[GGA-PBE] Ru2Pt (space group Immm): density of states N(E) averaged over approximately E_F ± 0.2 eV = 0.846 states/eV per atom, Fermi velocity averaged over the Fermi surface = 4.677 10⁵ m/s
[GGA-PBE] TiPdSi2 (space group P21/m), (010) surface, 3.5 Å film: density of states N(E) averaged over approximately E_F ± 0.2 eV = 0.753 states/eV per atom
[GGA-PBEsol] tetragonal neodymium oxytelluride (space group I4/mmm): density of states N(E) averaged over approximately E_F ± 0.2 eV = 2.656 states/eV per atom, spin polarization P close to the Fermi level = 99.99 %, maximum local spin moment = 2.869 Bohr magnetons
[GGA-PBEsol] tetragonal intermetallic Mn2IrAu (110) (space group P4/mmm), 4.0-Å-thick slab (remark: not the ground state): density of states N(E) averaged over approximately E_F ± 0.2 eV = 0.927 states/eV per atom, spin polarization P close to the Fermi level = 27.90 %, maximum local spin moment = 3.780 Bohr magnetons
[DFT-LDA] cubic intermetallic Sc2PtZn (110) (space group Fm-3m), 6.9-Å-thick slab: density of states N(E) averaged over approximately E_F ± 0.2 eV = 0.892 states/eV per atom
[r2SCAN+rVV10] rhombohedral yttrium monochloride (space group R-3m): density of states N(E) averaged over approximately E_F ± 0.2 eV = 1.630 states/eV per atom, Fermi velocity averaged over the Fermi surface = 1.006 10⁵ m/s
[GGA-PBE] CuZnSSe (space group P3m1): density of states N(E) averaged over approximately E_F ± 0.2 eV = 0.485 states/eV per atom, Fermi velocity averaged over the Fermi surface = 3.853 10⁵ m/s
[PW91] trigonal intermetallic Ag2In3 (10-10) (space group P-3m1), 12.4-Å-thick slab: density of states N(E) averaged over approximately E_F ± 0.2 eV = 0.473 states/eV per atom